Relaxed structures from a DFT study of these cases:
- a 2-atom Nb cluster on bare cubic TaN(100), distorted
- a single Nb adatom on bare cubic TaN(100), distorted
- a 3-atom Nb cluster on bare cubic TaN(100), distorted
- a 4-atom Nb cluster on bare cubic TaN(100), distorted
- a 5-atom Nb cluster on bare cubic TaN(100), distorted
- a 6-atom Nb cluster on bare cubic TaN(100), distorted

They can include metastable forms and reference structures, such as a clean host or a free molecule. Learned potentials proposed many of the starting structures, and made any amorphous part.

A slab (N48Nb2Ta48, net moment 0.6 μB), relaxed in r2SCAN+rVV10 with the first 32 atoms held:
98
Lattice="12.4087 0 0 0 12.4087 0 0 0 23.4" pbc="T T F"
N 0 0 2
N 3.102 0 2
N 6.204 0 2
N 9.307 0 2
Ta 1.551 1.551 2
Ta 4.653 1.551 2
Ta 7.755 1.551 2
Ta 10.858 1.551 2
N 0 3.102 2
N 3.102 3.102 2
N 6.204 3.102 2
N 9.307 3.102 2
Ta 1.551 4.653 2
Ta 4.653 4.653 2
Ta 7.755 4.653 2
Ta 10.858 4.653 2
N 0 6.204 2
N 3.102 6.204 2
N 6.204 6.204 2
N 9.307 6.204 2
Ta 1.551 7.755 2
Ta 4.653 7.755 2
Ta 7.755 7.755 2
Ta 10.858 7.755 2
N 0 9.306 2
N 3.102 9.306 2
N 6.204 9.306 2
N 9.307 9.306 2
Ta 1.551 10.858 2
Ta 4.653 10.858 2
Ta 7.755 10.858 2
Ta 10.858 10.858 2
Ta 2.906 0.015 4.142
N 4.626 1.37 4.129
N 1.574 1.746 4.109
N 7.771 1.74 4.142
Ta 3.299 3.1 4.142
Ta 9.47 3.125 4.127
N 1.581 4.467 4.141
N 4.614 4.843 4.113
N 10.866 4.841 4.144
Ta 2.904 6.211 4.142
Ta 9.16 6.213 4.126
N 4.638 7.558 4.112
N 10.873 7.614 4.123
N 7.745 7.91 4.132
N 1.567 7.966 4.093
Ta 3.304 9.311 4.141
Ta 9.453 9.307 4.125
N 1.593 10.682 4.141
N 4.622 11.054 4.115
Ta 9.139 12.405 4.124
Ta 6.312 0.006 4.248
N 10.838 1.383 4.164
Ta 6.084 3.114 4.223
N 7.782 4.484 4.159
Ta 0.145 6.215 4.201
Ta 6.336 6.182 4.233
Ta 6.066 9.303 4.202
Ta 12.28 9.348 4.231
N 7.753 10.686 4.155
N 10.824 11.043 4.153
Ta 0.113 12.404 4.23
Ta 12.296 3.107 4.255
Ta 4.74 1.522 6.225
Ta 7.651 1.476 6.238
Ta 1.461 1.56 6.21
Ta 10.951 1.615 6.249
Ta 1.459 4.601 6.229
Ta 4.702 4.63 6.201
N 9.364 6.23 6.244
Ta 1.53 7.735 6.183
Ta 4.676 7.767 6.194
N 9.251 9.282 6.243
Ta 1.509 10.875 6.218
Ta 4.749 10.906 6.215
Ta 10.969 4.512 6.292
Ta 7.623 4.781 6.327
Ta 7.558 7.675 6.335
Ta 11.059 7.834 6.328
Ta 10.993 10.719 6.331
Ta 7.64 10.996 6.297
N 3.083 0.019 6.422
N 9.299 0.014 6.356
N 3.121 3.082 6.412
N 9.307 3.088 6.354
N 3.063 6.171 6.412
N 3.143 9.339 6.41
N 0.028 6.185 6.517
N 6.178 9.323 6.522
N 6.238 3.12 6.595
N 0.185 9.31 6.647
N 12.37 12.384 6.602
N 6.025 6.194 6.652
N 6.154 0.028 6.815
N 0.053 3.067 6.794
Nb 9.397 6.581 8.277
Nb 9.228 8.933 8.276

A slab (N48Nb2Ta48), relaxed in RPBE with the first 32 atoms held:
98
Lattice="12.4087 0 0 0 12.4087 0 0 0 23.4" pbc="T T F"
N 0 0 2
N 3.102 0 2
N 6.204 0 2
N 9.307 0 2
Ta 1.551 1.551 2
Ta 4.653 1.551 2
Ta 7.755 1.551 2
Ta 10.858 1.551 2
N 0 3.102 2
N 3.102 3.102 2
N 6.204 3.102 2
N 9.307 3.102 2
Ta 1.551 4.653 2
Ta 4.653 4.653 2
Ta 7.755 4.653 2
Ta 10.858 4.653 2
N 0 6.204 2
N 3.102 6.204 2
N 6.204 6.204 2
N 9.307 6.204 2
Ta 1.551 7.755 2
Ta 4.653 7.755 2
Ta 7.755 7.755 2
Ta 10.858 7.755 2
N 0 9.306 2
N 3.102 9.306 2
N 6.204 9.306 2
N 9.307 9.306 2
Ta 1.551 10.858 2
Ta 4.653 10.858 2
Ta 7.755 10.858 2
Ta 10.858 10.858 2
N 4.649 7.575 4.141
N 1.556 7.935 4.141
Ta 2.937 0.009 4.197
N 4.636 1.383 4.161
N 10.843 1.39 4.186
N 1.568 1.718 4.161
N 7.77 1.712 4.186
Ta 3.267 3.092 4.197
Ta 9.447 3.116 4.187
N 1.576 4.481 4.166
N 7.776 4.492 4.184
N 4.628 4.817 4.168
N 10.857 4.815 4.193
Ta 0.121 6.203 4.243
Ta 2.935 6.202 4.193
Ta 9.175 6.208 4.174
N 10.868 7.616 4.173
N 7.746 7.894 4.173
Ta 3.269 9.308 4.193
Ta 6.083 9.307 4.244
Ta 9.439 9.303 4.175
N 1.577 10.693 4.168
N 7.755 10.695 4.193
N 4.629 11.03 4.165
N 10.837 11.018 4.185
Ta 9.166 12.395 4.187
Ta 6.099 3.106 4.267
Ta 12.312 3.103 4.276
Ta 6.328 6.177 4.267
Ta 12.285 9.333 4.268
Ta 0.105 12.404 4.266
Ta 6.302 12.407 4.277
Ta 4.736 1.521 6.311
Ta 7.666 1.487 6.327
Ta 1.468 1.582 6.311
Ta 10.947 1.615 6.328
Ta 1.469 4.589 6.308
Ta 4.693 4.638 6.296
N 9.361 6.234 6.335
Ta 4.658 7.75 6.272
Ta 1.546 7.763 6.272
N 9.252 9.277 6.336
Ta 1.51 10.872 6.296
Ta 4.735 10.92 6.308
Ta 10.969 4.533 6.384
Ta 7.643 4.743 6.406
Ta 7.566 7.691 6.422
Ta 11.046 7.82 6.422
Ta 10.969 10.768 6.406
Ta 7.644 10.978 6.384
N 3.082 0.023 6.53
N 9.316 0.008 6.464
N 3.122 3.079 6.532
N 9.298 3.094 6.464
N 3.064 6.171 6.521
N 3.139 9.339 6.523
N 0.048 6.189 6.61
N 6.157 9.322 6.611
N 6.226 3.11 6.716
N 6.051 6.189 6.747
N 0.153 9.322 6.75
N 12.387 12.4 6.716
N 6.168 0.028 6.942
N 0.035 3.074 6.946
Nb 9.36 6.569 8.4
Nb 9.252 8.942 8.4

A slab (N48Nb3Ta48), relaxed in PBEsol with the first 32 atoms held:
99
Lattice="12.4087 0 0 0 12.4087 0 0 0 23.4" pbc="T T F"
N 0 0 2
N 3.102 0 2
N 6.204 0 2
N 9.307 0 2
Ta 1.551 1.551 2
Ta 4.653 1.551 2
Ta 7.755 1.551 2
Ta 10.858 1.551 2
N 0 3.102 2
N 3.102 3.102 2
N 6.204 3.102 2
N 9.307 3.102 2
Ta 1.551 4.653 2
Ta 4.653 4.653 2
Ta 7.755 4.653 2
Ta 10.858 4.653 2
N 0 6.204 2
N 3.102 6.204 2
N 6.204 6.204 2
N 9.307 6.204 2
Ta 1.551 7.755 2
Ta 4.653 7.755 2
Ta 7.755 7.755 2
Ta 10.858 7.755 2
N 0 9.306 2
N 3.102 9.306 2
N 6.204 9.306 2
N 9.307 9.306 2
Ta 1.551 10.858 2
Ta 4.653 10.858 2
Ta 7.755 10.858 2
Ta 10.858 10.858 2
N 4.673 1.381 4.142
N 10.867 1.378 4.11
N 1.556 1.698 4.133
N 7.768 1.712 4.113
Ta 3.262 3.077 4.137
Ta 12.267 3.114 4.148
N 1.562 4.481 4.121
N 7.766 4.489 4.114
N 4.644 4.807 4.128
N 10.853 4.835 4.114
Ta 9.159 6.218 4.145
N 4.646 7.571 4.119
N 10.86 7.594 4.116
N 1.576 7.921 4.11
N 7.763 7.924 4.12
N 7.767 10.681 4.123
N 4.664 11.017 4.113
N 10.865 11.02 4.123
Ta 0.172 12.383 4.11
Ta 2.953 12.406 4.141
Ta 6.075 3.103 4.186
Ta 9.447 3.106 4.171
Ta 0.139 6.208 4.184
Ta 2.958 6.187 4.172
Ta 6.324 6.198 4.188
Ta 3.264 9.304 4.154
Ta 6.087 9.292 4.191
Ta 9.454 9.308 4.183
Ta 12.302 9.319 4.183
N 1.586 10.69 4.155
Ta 6.341 12.401 4.18
Ta 9.179 12.398 4.183
Ta 7.767 1.537 6.206
Ta 10.805 1.605 6.246
Ta 10.836 4.65 6.199
Ta 7.727 4.669 6.205
Ta 1.52 7.707 6.202
Ta 7.721 7.743 6.216
Ta 4.706 7.784 6.211
Ta 10.875 7.785 6.209
Ta 4.763 10.757 6.244
Ta 7.736 10.848 6.215
N 3.123 12.393 6.228
Ta 4.824 1.61 6.347
N 3.113 3.094 6.262
Ta 4.761 4.641 6.268
Ta 1.492 4.726 6.263
Ta 10.838 10.769 6.265
N 12.391 12.391 6.255
Ta 1.342 1.73 6.354
N 12.306 3.209 6.436
N 3.127 6.203 6.436
N 3.119 9.267 6.435
Ta 1.48 10.717 6.382
N 6.314 3.118 6.544
N 9.288 3.13 6.517
N 9.297 6.219 6.478
N 12.401 9.217 6.548
N 9.286 9.278 6.53
N 6.235 12.394 6.511
N 9.317 12.383 6.472
N 6.208 6.213 6.592
N 12.364 6.213 6.551
N 6.251 9.278 6.63
Nb 2.935 0.195 8.216
Nb 0.361 0.044 8.26
Nb 2.952 2.749 8.256

A slab (N48Nb3Ta48), relaxed in PBEsol with the first 32 atoms held:
99
Lattice="12.4087 0 0 0 12.4087 0 0 0 23.4" pbc="T T F"
N 0 0 2
N 3.102 0 2
N 6.204 0 2
N 9.307 0 2
Ta 1.551 1.551 2
Ta 4.653 1.551 2
Ta 7.755 1.551 2
Ta 10.858 1.551 2
N 0 3.102 2
N 3.102 3.102 2
N 6.204 3.102 2
N 9.307 3.102 2
Ta 1.551 4.653 2
Ta 4.653 4.653 2
Ta 7.755 4.653 2
Ta 10.858 4.653 2
N 0 6.204 2
N 3.102 6.204 2
N 6.204 6.204 2
N 9.307 6.204 2
Ta 1.551 7.755 2
Ta 4.653 7.755 2
Ta 7.755 7.755 2
Ta 10.858 7.755 2
N 0 9.306 2
N 3.102 9.306 2
N 6.204 9.306 2
N 9.307 9.306 2
Ta 1.551 10.858 2
Ta 4.653 10.858 2
Ta 7.755 10.858 2
Ta 10.858 10.858 2
Ta 6.354 0.004 4.129
Ta 9.183 0.036 4.127
N 4.659 1.389 4.129
N 10.902 1.393 4.102
N 1.548 1.711 4.119
N 7.751 1.731 4.123
N 1.564 4.499 4.117
N 7.768 4.477 4.11
N 4.646 4.821 4.112
N 10.867 4.825 4.113
Ta 6.354 6.194 4.145
N 4.684 7.589 4.108
N 10.863 7.586 4.125
N 1.534 7.932 4.115
N 7.751 7.903 4.147
N 1.556 10.671 4.112
N 7.779 10.72 4.114
N 4.662 11.014 4.148
N 10.853 11.028 4.104
Ta 3.232 3.1 4.204
Ta 6.069 3.1 4.177
Ta 9.444 3.099 4.189
Ta 12.284 3.12 4.153
Ta 0.147 6.205 4.163
Ta 2.976 6.218 4.175
Ta 9.18 6.212 4.188
Ta 3.244 9.293 4.181
Ta 6.072 9.32 4.156
Ta 9.43 9.297 4.167
Ta 12.253 9.305 4.188
Ta 0.155 12.394 4.161
Ta 2.984 12.397 4.183
Ta 1.587 1.57 6.207
Ta 10.852 1.609 6.189
Ta 1.589 4.646 6.214
Ta 4.604 4.617 6.21
Ta 10.826 4.633 6.199
Ta 7.788 4.664 6.201
Ta 4.535 7.747 6.241
Ta 10.892 7.731 6.247
Ta 1.569 7.753 6.205
N 6.197 9.288 6.244
Ta 1.549 10.844 6.201
N 6.125 0.004 6.268
Ta 7.813 1.547 6.282
Ta 4.557 1.647 6.263
Ta 7.794 7.595 6.347
N 9.282 9.29 6.32
Ta 4.487 10.83 6.336
Ta 10.918 10.829 6.259
Ta 7.901 11.055 6.335
N 9.445 0.073 6.37
N 6.171 6.168 6.411
N 0.022 0.022 6.458
N 3.058 0.014 6.507
N 0.008 3.121 6.495
N 6.204 3.106 6.457
N 9.357 6.149 6.532
N 0.018 6.182 6.488
N 0.017 9.279 6.509
N 3.066 3.128 6.644
N 9.304 3.104 6.568
N 3.087 6.188 6.58
N 3.026 9.281 6.563
Nb 6.392 9.488 8.246
Nb 8.89 9.517 8.311
Nb 6.352 12.056 8.267

A slab (N48Nb3Ta48), relaxed in PBEsol with the first 32 atoms held:
99
Lattice="12.4087 0 0 0 12.4087 0 0 0 23.4" pbc="T T F"
N 0 0 2
N 3.102 0 2
N 6.204 0 2
N 9.307 0 2
Ta 1.551 1.551 2
Ta 4.653 1.551 2
Ta 7.755 1.551 2
Ta 10.858 1.551 2
N 0 3.102 2
N 3.102 3.102 2
N 6.204 3.102 2
N 9.307 3.102 2
Ta 1.551 4.653 2
Ta 4.653 4.653 2
Ta 7.755 4.653 2
Ta 10.858 4.653 2
N 0 6.204 2
N 3.102 6.204 2
N 6.204 6.204 2
N 9.307 6.204 2
Ta 1.551 7.755 2
Ta 4.653 7.755 2
Ta 7.755 7.755 2
Ta 10.858 7.755 2
N 0 9.306 2
N 3.102 9.306 2
N 6.204 9.306 2
N 9.307 9.306 2
Ta 1.551 10.858 2
Ta 4.653 10.858 2
Ta 7.755 10.858 2
Ta 10.858 10.858 2
N 4.674 1.382 4.14
N 10.859 1.377 4.105
N 1.551 1.698 4.126
N 7.777 1.713 4.11
Ta 3.26 3.075 4.135
Ta 12.261 3.115 4.146
N 1.56 4.477 4.121
N 7.767 4.493 4.114
N 4.637 4.805 4.13
N 10.85 4.843 4.112
Ta 9.152 6.223 4.143
N 4.636 7.569 4.118
N 10.858 7.597 4.119
N 1.583 7.925 4.11
N 7.758 7.926 4.121
Ta 3.268 9.312 4.148
N 7.76 10.679 4.119
N 4.671 11.024 4.11
N 10.862 11.018 4.12
Ta 0.17 12.381 4.107
Ta 2.953 12.406 4.14
Ta 6.076 3.102 4.193
Ta 9.452 3.112 4.171
Ta 0.139 6.21 4.187
Ta 2.947 6.184 4.163
Ta 6.319 6.197 4.198
Ta 6.083 9.292 4.198
Ta 9.451 9.307 4.192
Ta 12.306 9.324 4.19
N 1.587 10.691 4.156
Ta 6.344 12.407 4.179
Ta 9.17 12.393 4.18
Ta 7.751 1.545 6.202
Ta 10.819 1.617 6.242
Ta 10.836 4.647 6.196
Ta 7.717 4.668 6.203
Ta 1.501 7.709 6.199
Ta 7.712 7.749 6.214
Ta 4.707 7.788 6.208
Ta 10.868 7.794 6.209
Ta 4.765 10.755 6.24
Ta 7.733 10.84 6.211
N 3.121 12.395 6.225
N 12.384 12.392 6.25
Ta 4.819 1.609 6.34
Ta 1.346 1.725 6.343
N 3.114 3.096 6.261
Ta 4.771 4.634 6.265
Ta 1.479 4.724 6.262
Ta 10.834 10.764 6.263
N 12.308 3.211 6.431
N 3.117 6.206 6.417
N 3.114 9.268 6.423
Ta 1.472 10.722 6.379
N 9.29 3.128 6.505
N 9.29 6.219 6.466
N 12.356 6.215 6.547
N 9.283 9.281 6.541
N 6.233 12.391 6.507
N 9.312 12.39 6.453
N 6.312 3.117 6.563
N 6.201 6.215 6.595
N 12.398 9.22 6.559
N 6.246 9.279 6.642
Nb 2.932 0.194 8.211
Nb 0.358 0.061 8.256
Nb 2.927 2.741 8.252

A slab (N48Nb3Ta48), relaxed in PBEsol with the first 32 atoms held:
99
Lattice="12.4087 0 0 0 12.4087 0 0 0 23.4" pbc="T T F"
N 0 0 2
N 3.102 0 2
N 6.204 0 2
N 9.307 0 2
Ta 1.551 1.551 2
Ta 4.653 1.551 2
Ta 7.755 1.551 2
Ta 10.858 1.551 2
N 0 3.102 2
N 3.102 3.102 2
N 6.204 3.102 2
N 9.307 3.102 2
Ta 1.551 4.653 2
Ta 4.653 4.653 2
Ta 7.755 4.653 2
Ta 10.858 4.653 2
N 0 6.204 2
N 3.102 6.204 2
N 6.204 6.204 2
N 9.307 6.204 2
Ta 1.551 7.755 2
Ta 4.653 7.755 2
Ta 7.755 7.755 2
Ta 10.858 7.755 2
N 0 9.306 2
N 3.102 9.306 2
N 6.204 9.306 2
N 9.307 9.306 2
Ta 1.551 10.858 2
Ta 4.653 10.858 2
Ta 7.755 10.858 2
Ta 10.858 10.858 2
N 7.788 7.913 4.041
N 4.624 1.354 4.098
N 10.834 1.393 4.124
N 1.571 1.714 4.116
N 7.745 1.709 4.089
N 1.556 4.473 4.115
N 4.666 4.817 4.109
N 10.871 4.796 4.133
Ta 6.333 6.236 4.138
Ta 9.17 6.154 4.122
N 10.867 7.558 4.131
N 1.56 7.907 4.11
Ta 3.268 9.278 4.13
Ta 9.483 9.297 4.111
N 1.543 10.68 4.105
N 7.816 10.704 4.142
N 4.629 11.008 4.094
N 10.847 11.035 4.113
Ta 2.924 12.402 4.124
Ta 9.141 12.407 4.145
Ta 0.123 0.013 4.181
Ta 3.236 3.094 4.196
Ta 6.058 3.102 4.177
Ta 9.424 3.128 4.161
Ta 12.29 3.088 4.216
N 7.713 4.499 4.154
Ta 0.122 6.176 4.211
Ta 2.977 6.203 4.153
N 4.656 7.624 4.184
Ta 12.282 9.292 4.211
Ta 6.336 12.367 4.171
Ta 6.143 9.309 4.27
Ta 7.729 1.488 6.174
Ta 1.487 1.582 6.209
Ta 4.658 1.617 6.183
Ta 10.912 1.595 6.211
Ta 1.503 4.608 6.212
Ta 4.547 4.569 6.239
Ta 1.536 7.708 6.198
Ta 7.916 7.763 6.216
Ta 10.915 10.786 6.196
Ta 1.456 10.855 6.182
Ta 4.614 10.888 6.243
Ta 10.959 4.543 6.288
N 9.369 6.141 6.292
N 6.162 6.152 6.257
Ta 10.987 7.81 6.254
N 9.359 9.36 6.315
N 9.261 12.338 6.338
N 3.037 0.019 6.402
Ta 7.798 4.471 6.387
N 3.101 6.208 6.386
N 3.085 9.275 6.386
Ta 7.495 10.681 6.391
N 6.169 0.035 6.464
N 12.384 0.006 6.542
N 9.325 3.001 6.486
N 6.188 3.061 6.493
Ta 4.928 8.035 6.519
N 3.059 3.068 6.556
N 0.001 6.171 6.56
N 0.064 9.294 6.628
N 0.019 3.068 6.738
N 5.708 9.849 7.537
Nb 8.919 6.128 8.304
Nb 6.4 6.21 8.274
Nb 6.949 8.684 8.513

A slab (N48Nb3Ta48, net moment 1.8 μB), relaxed in r2SCAN+rVV10 with the first 32 atoms held:
99
Lattice="12.4087 0 0 0 12.4087 0 0 0 23.4" pbc="T T F"
N 0 0 2
N 3.102 0 2
N 6.204 0 2
N 9.307 0 2
Ta 1.551 1.551 2
Ta 4.653 1.551 2
Ta 7.755 1.551 2
Ta 10.858 1.551 2
N 0 3.102 2
N 3.102 3.102 2
N 6.204 3.102 2
N 9.307 3.102 2
Ta 1.551 4.653 2
Ta 4.653 4.653 2
Ta 7.755 4.653 2
Ta 10.858 4.653 2
N 0 6.204 2
N 3.102 6.204 2
N 6.204 6.204 2
N 9.307 6.204 2
Ta 1.551 7.755 2
Ta 4.653 7.755 2
Ta 7.755 7.755 2
Ta 10.858 7.755 2
N 0 9.306 2
N 3.102 9.306 2
N 6.204 9.306 2
N 9.307 9.306 2
Ta 1.551 10.858 2
Ta 4.653 10.858 2
Ta 7.755 10.858 2
Ta 10.858 10.858 2
N 4.686 1.373 4.125
N 10.9 1.361 4.091
N 1.538 1.692 4.143
N 7.76 1.743 4.112
Ta 3.277 3.065 4.128
N 7.788 4.488 4.142
N 4.603 4.811 4.121
N 10.825 4.859 4.111
Ta 2.907 6.189 4.146
Ta 9.126 6.24 4.116
N 4.616 7.566 4.139
N 1.589 7.946 4.109
N 7.755 7.945 4.139
Ta 3.301 9.32 4.131
Ta 9.483 9.296 4.13
N 7.795 10.678 4.141
N 4.673 11.049 4.108
N 10.838 11.022 4.136
Ta 0.2 12.35 4.102
Ta 6.35 0 4.225
Ta 9.167 0.012 4.17
Ta 6.066 3.116 4.22
Ta 9.475 3.095 4.17
Ta 12.254 3.12 4.155
N 1.571 4.457 4.158
Ta 0.135 6.211 4.237
Ta 6.29 6.191 4.247
N 10.856 7.585 4.158
Ta 6.077 9.299 4.225
N 1.613 10.669 4.19
Ta 2.933 12.403 4.15
Ta 12.308 9.322 4.252
Ta 7.709 1.516 6.208
Ta 10.762 1.61 6.234
Ta 10.865 4.641 6.193
Ta 7.672 4.705 6.233
Ta 1.493 7.65 6.212
Ta 4.751 7.745 6.232
Ta 7.663 7.678 6.234
Ta 10.918 7.791 6.237
Ta 4.778 10.746 6.244
Ta 7.715 10.904 6.224
N 3.132 12.384 6.232
N 12.393 0.025 6.254
Ta 4.824 1.581 6.332
N 3.151 3.105 6.27
Ta 1.442 4.686 6.301
Ta 4.779 4.69 6.281
Ta 10.98 10.721 6.303
Ta 1.372 1.741 6.402
N 3.108 6.188 6.413
N 9.291 6.218 6.431
N 3.128 9.256 6.364
N 9.313 9.286 6.408
Ta 1.43 10.714 6.444
N 9.321 12.372 6.426
N 9.269 3.143 6.47
N 12.284 3.166 6.455
N 6.3 3.123 6.591
N 6.206 12.384 6.605
N 12.339 6.193 6.652
N 0.049 9.155 6.677
N 6.281 9.281 6.654
N 6.19 6.21 6.797
Nb 0.396 0.071 8.308
Nb 2.963 0.187 8.251
Nb 2.91 2.747 8.29

A slab (N48Nb3Ta48), relaxed in RPBE with the first 32 atoms held:
99
Lattice="12.4087 0 0 0 12.4087 0 0 0 23.4" pbc="T T F"
N 0 0 2
N 3.102 0 2
N 6.204 0 2
N 9.307 0 2
Ta 1.551 1.551 2
Ta 4.653 1.551 2
Ta 7.755 1.551 2
Ta 10.858 1.551 2
N 0 3.102 2
N 3.102 3.102 2
N 6.204 3.102 2
N 9.307 3.102 2
Ta 1.551 4.653 2
Ta 4.653 4.653 2
Ta 7.755 4.653 2
Ta 10.858 4.653 2
N 0 6.204 2
N 3.102 6.204 2
N 6.204 6.204 2
N 9.307 6.204 2
Ta 1.551 7.755 2
Ta 4.653 7.755 2
Ta 7.755 7.755 2
Ta 10.858 7.755 2
N 0 9.306 2
N 3.102 9.306 2
N 6.204 9.306 2
N 9.307 9.306 2
Ta 1.551 10.858 2
Ta 4.653 10.858 2
Ta 7.755 10.858 2
Ta 10.858 10.858 2
N 10.872 1.38 4.147
Ta 0.173 12.379 4.136
Ta 2.957 0 4.186
N 4.678 1.388 4.182
N 1.551 1.697 4.179
N 7.773 1.712 4.159
Ta 3.26 3.077 4.167
Ta 9.45 3.112 4.223
Ta 12.272 3.115 4.197
N 1.566 4.479 4.172
N 7.77 4.497 4.17
N 4.64 4.801 4.173
N 10.852 4.84 4.158
Ta 2.96 6.185 4.213
Ta 9.159 6.224 4.183
N 4.644 7.576 4.169
N 10.866 7.603 4.17
N 1.585 7.921 4.162
N 7.761 7.919 4.18
Ta 3.271 9.31 4.179
Ta 9.452 9.304 4.249
N 1.594 10.695 4.226
N 7.774 10.689 4.169
N 4.67 11.024 4.163
N 10.865 11.012 4.164
Ta 6.34 12.406 4.241
Ta 6.085 3.106 4.266
Ta 0.131 6.211 4.272
Ta 6.316 6.196 4.277
Ta 6.102 9.295 4.255
Ta 12.315 9.325 4.26
Ta 9.184 12.398 4.251
Ta 7.767 1.553 6.299
Ta 10.801 1.609 6.34
N 3.114 3.106 6.343
Ta 7.729 4.67 6.31
Ta 10.845 4.663 6.285
Ta 1.498 7.691 6.304
Ta 4.736 7.78 6.307
Ta 7.713 7.762 6.327
Ta 10.88 7.774 6.313
Ta 4.787 10.748 6.345
Ta 7.741 10.828 6.312
N 3.125 12.399 6.311
N 12.385 12.396 6.329
Ta 4.816 1.619 6.445
Ta 4.776 4.65 6.37
Ta 1.482 4.738 6.37
Ta 10.847 10.758 6.372
Ta 1.374 1.708 6.469
N 12.319 3.198 6.517
N 3.128 6.21 6.526
N 3.122 9.274 6.488
Ta 1.461 10.733 6.525
N 9.301 3.135 6.647
N 9.295 6.222 6.599
N 6.239 12.397 6.634
N 9.319 12.383 6.578
N 6.322 3.123 6.712
N 0.001 9.209 6.711
N 9.295 9.276 6.68
N 6.216 6.213 6.779
N 12.36 6.209 6.757
N 6.25 9.284 6.859
Nb 0.359 0.065 8.404
Nb 2.969 0.175 8.353
Nb 2.934 2.748 8.399

A slab (N48Nb4Ta48), relaxed in PBEsol with the first 32 atoms held:
100
Lattice="12.4087 0 0 0 12.4087 0 0 0 23.4" pbc="T T F"
N 0 0 2
N 3.102 0 2
N 6.204 0 2
N 9.307 0 2
Ta 1.551 1.551 2
Ta 4.653 1.551 2
Ta 7.755 1.551 2
Ta 10.858 1.551 2
N 0 3.102 2
N 3.102 3.102 2
N 6.204 3.102 2
N 9.307 3.102 2
Ta 1.551 4.653 2
Ta 4.653 4.653 2
Ta 7.755 4.653 2
Ta 10.858 4.653 2
N 0 6.204 2
N 3.102 6.204 2
N 6.204 6.204 2
N 9.307 6.204 2
Ta 1.551 7.755 2
Ta 4.653 7.755 2
Ta 7.755 7.755 2
Ta 10.858 7.755 2
N 0 9.306 2
N 3.102 9.306 2
N 6.204 9.306 2
N 9.307 9.306 2
Ta 1.551 10.858 2
Ta 4.653 10.858 2
Ta 7.755 10.858 2
Ta 10.858 10.858 2
N 4.687 1.389 4.127
N 10.868 1.378 4.143
N 1.566 1.717 4.12
N 7.745 1.708 4.071
Ta 9.469 3.088 4.115
N 1.562 4.479 4.115
N 7.777 4.479 4.142
N 4.641 4.835 4.115
N 10.842 4.807 4.118
N 4.648 7.585 4.119
N 10.847 7.573 4.114
N 1.55 7.924 4.122
N 7.774 7.923 4.115
N 1.556 10.692 4.122
N 7.774 10.677 4.133
N 4.664 11.015 4.106
N 10.872 11.025 4.121
Ta 6.373 12.383 4.088
Ta 9.172 12.389 4.133
Ta 0.141 0.001 4.191
Ta 2.987 0.003 4.179
Ta 3.251 3.107 4.188
Ta 6.066 3.124 4.17
Ta 12.279 3.093 4.201
Ta 0.13 6.198 4.177
Ta 2.951 6.212 4.153
Ta 6.332 6.2 4.192
Ta 9.147 6.189 4.156
Ta 3.237 9.295 4.181
Ta 6.085 9.312 4.201
Ta 9.456 9.306 4.173
Ta 12.281 9.301 4.203
Ta 1.548 1.549 6.213
Ta 7.771 1.527 6.231
N 9.313 3.134 6.236
Ta 1.532 4.654 6.204
Ta 4.631 4.65 6.225
Ta 1.517 7.748 6.209
Ta 7.714 7.723 6.207
Ta 4.674 7.785 6.212
Ta 10.889 7.787 6.206
Ta 1.55 10.849 6.214
Ta 4.576 10.752 6.244
Ta 10.942 10.764 6.242
N 6.163 12.388 6.22
Ta 4.541 1.6 6.294
Ta 11.001 1.577 6.312
Ta 10.987 4.65 6.253
Ta 7.677 4.764 6.302
Ta 7.763 10.751 6.324
N 9.364 12.378 6.34
N 6.189 3.096 6.411
N 9.323 6.212 6.407
N 3.064 3.137 6.519
N 3.087 6.217 6.472
N 6.144 6.237 6.544
N 6.199 9.284 6.536
N 9.32 9.262 6.483
N 0.019 12.387 6.522
N 3.089 12.388 6.479
N 0.079 3.107 6.568
N 0.005 6.216 6.564
N 0.038 9.286 6.611
N 3.073 9.263 6.55
Nb 6.33 0.039 8.242
Nb 9.209 2.98 8.256
Nb 8.915 0.388 8.366
Nb 6.674 2.602 8.419
